Calculated properties

[rev-vdW-DF2] otherwise H-covered Si(001)-2×1, band of the antisymmetric Si-H stretch of SiH2 bonded to Cl and Si (one mode per cell) at the reacting site after the step SiH2Cl2(g) → SiH2Cl* + Cl* (at the two atoms of one dimer (bare Si and bare Si)), 2.4 nm² cell (remark: the product may have lower forms): avg. bond length (stretching bonds) = 1.495 Å
[GGA-PBEsol] α-cristobalite SiO2(101) with 4.9 single silanols per nm², band of the Si-O stretch of O bonded to Hf and Si (mixed with the Hf-O stretch of O bonded to Hf and Si; one mode per cell) at the reacting site after the step O-HfCl3* + H2O → O-HfCl2(OH)* + HCl (earlier: HfCl4 binds at O-H and loses Cl as HCl), 1.6 nm² cell (remark: the product may have lower forms): avg. bond length (stretching bonds) = 1.632 Å
[GGA-PBEsol] β-Si3N4(0001) with 6.0 NH2/nm² and 6.0 NH/nm², band of the antisymmetric Mo-F stretch of F bonded to Mo (mixed with the torsion of NH2 bonded to Si; the lower in wavenumber of 2 such; one mode per cell) at the reacting site after the step N-MoF5* + NH3 → N-MoF4(NH2)* + HF (earlier: MoF6 binds at N-H and loses F as HF; one surface proton had also moved), 1.5 nm² per periodic cell (remark: the product may have lower forms): avg. bond length (stretching bonds) = 1.968 Å